When a neutral Pb-on-S antisite (site 3 of 5) in Pb3Cd3S5Se (P1) (24-atom cell) is calculated with mTASK, the calculated max. energy gap near E<sub>F</sub> is 0.741 eV and the calculated energy of the lowest unoccupied state relative to the highest occupied state is 0.000 eV.
When a neutral vacant Al site in AlAs<sub>3</sub>B<sub>2</sub> (P3m1, #156) (54-atom simulation cell, with respect to the elemental phases) is calculated with OFR2 (remark: doubtful: it includes the strain energy of another functional's geometry), the formation energy E<sub>f</sub> is 0.97 eV.
When substitutional Ta on the Mg site in güggenite (Cu<sub>2</sub>MgO<sub>3</sub>) (substituted fraction x = 1/8) is calculated with r2SCAN+D3(BJ)-ATM (remark: doubtful: it includes the strain energy of another functional's geometry), the ΔE<sub>sub</sub> is -0.76 eV.
When intermetallic Mg<sub>3</sub>Rh<sub>2</sub>Zn<sub>4</sub> (C2/m, #12) is calculated with BLYP, the calculated electronic band gap is 0.00 eV.
When substitutional Ge on the Si site in plutonium ruthenium silicide (PuRu<sub>2</sub>Si<sub>2</sub>) (I4/mmm, #139) (substituted fraction x = 1/10) is calculated with HSE06, the DOS near E<sub>F</sub> (about ±0.4 eV) is 0.384 states/eV per atom, the spin polarization near E<sub>F</sub> is -1.38 %, the total spin moment m<sub>s</sub> of the cell is 25.62 Bohr magnetons and the largest single-site spin moment (m<sub>max</sub>) is 4.857 Bohr magnetons.
We ran r2SCAN+SOC on a neutral P vacancy in Y4AsPSe2 (P2/m) (32-atom cell) and found that its DOS near E<sub>F</sub> (about ±0.4 eV) is 0.374 states/eV per atom.
We ran PBEsol on intermetallic TiFeIrGa (F-43m, #216) and found that its DOS near E<sub>F</sub> (about ±0.2 eV) is 0.164 states/eV per atom, its Fermi velocity averaged over the Fermi surface is 2.062 10⁵ m/s, its VRH shear modulus G is 116.3 GPa, its Hill Young's modulus E<sub>H</sub> is 299.9 GPa, its elastic tensor component C<sub>11</sub> is 371.8 GPa and its elastic tensor component C<sub>12</sub> is 169.6 GPa.
When a neutral vacant Te site (site 6 of 7) in magnesium cadmium zinc telluride (MgCd<sub>5</sub>ZnTe<sub>7</sub>) (R3m, #160) (42-atom simulation cell, with respect to the elemental phases) is calculated with PBEsol, the formation energy E<sub>f</sub> is 2.46 eV.
When a neutral vacant Mn site in a sheet of cadmium manganese bromide (CdMn<sub>2</sub>Br<sub>6</sub>) (supercell size: 36 atoms) is calculated with PBEsol, the total spin moment m<sub>s</sub> of the cell is 33 Bohr magnetons and the largest single-site spin moment (m<sub>max</sub>) is 4.473 Bohr magnetons.
When a neutral Y vacancy (next to 1 C, 1 N and 4 O) in Y4CNO2 (I4/mmm) (32-atom cell) is calculated with LDA, the DOS near E<sub>F</sub> (about ±0.4 eV) is 0.131 states/eV per atom.
When the (001) surface of KLiO (Cmce) (12.8 Å film) is calculated with r2SCAN, the ionisation energy is 4.29 eV.
When the (010) surface of CsH2N (P21/m) (10.4 Å film) is calculated with PBEsol, the ionisation energy is 2.97 eV.